DFT results

According to PBEsol ΔSCF on r2SCAN+rVV10 geometries, a surface O atom (bonded to H and 2 Al, and to Zr of the adsorbate; donating 2 H bonds to O; level with the adsorbate-free surface's top heavy atom; one of 3 alike) beside intact adsorbed Zr(OMe)4 on hydroxylated α-Al2O3(0001), with 15.3 bridging OH per nm² (coverage 0.73 per nm²) (remark: its lab check passed, but had no case like this) has an O 1s core ionization energy (relative to the vacuum level of the surface with no adsorbate, calibrated using one experimental peak) of 535.74 eV and a binding energy offset of the oxygen 1s photoemission peak from the substrate's own peak of 1.40 eV.
According to HSE06 ΔSCF on r2SCAN+rVV10 geometries, a surface O atom (bonded to Si, and to Sb of the adsorbate; 0.3 Å below the adsorbate-free surface's top heavy atom) beside the adsorbed product of the step O-H* + Sb(OEt)3 → O-Sb(OEt)2* + EtOH on α-cristobalite SiO2(101) with 4.9 Q³ silanols/nm² (θ = 0.61 nm⁻²) (remark: its lab check passed, but had no case like this; the product may have lower forms; less sure, as electrons probably drifted into a level that the hole pulls down) has an O 1s core ionization energy (relative to the vacuum level of the surface with no adsorbate, calibrated using one experimental peak) of 536.97 eV and a binding energy offset of the oxygen 1s photoemission peak from the substrate's own peak of -0.98 eV.